First-principles data

With DFT (PBEsol), we obtain for MgTaPd6 (P4/mmm) a density of states within about 0.4 eV of the Fermi energy of 0.541 states/eV per atom.

With DFT (r2SCAN), we obtain for a neutral Li-on-Fe antisite (site 3 of 3) in Li4NbFe3O12 (P2) (40-atom cell, from the pure elements) (remark: not the ground state; doubtful) an E$_{form}$ of 4.81 eV.

Calculations on orthorhombic LiVF$_{4}$(010) (Cmmm, No. 65) (slab thickness = 10.0 Å) with DFT (r2SCAN) yield a valence band maximum below the vacuum level of 5.95 eV.

Calculations on orthorhombic ordered Ta$_{1.5}$Nb$_{0.5}$Ga (Amm2, No. 38) with DFT (PBEsol) yield a cell volume per atom of 16.7 Å3/atom.

Calculations on monoclinic MgZnSi$_{2}$O$_{6}$(001) (C2/c, No. 15) (slab thickness = 5.0 Å) with hybrid DFT (HSE06) yield an electron affinity (EA) of 2.49 eV.

With DFT (PBEsol), we obtain for neutral interstitial P in trigonal ScNi$_{2}$P$_{2}$ (P$\bar{3}$m1, No. 164) (relative to the pure elements, supercell of 30 atoms) an E$_{form}$ of 1.26 eV.

Calculations on Pt incorporated on the Au sublattice in tetragonal ZrAu (P4/mmm, No. 123) (1 out of 16) with OFR2 yield a density of states within about 0.4 eV of the Fermi energy of 1.010 states/eV per atom.

With hybrid DFT (HSE06), we obtain for a thin (110)-oriented layer of Ru$_{2}$Co$_{2}$NiSi$_{10}$ (thickness t ≈ 9 Å (ordered-cell indices), V substitution at the outermost Co sites) a net magnetic moment μ of 0.16 μB per atom.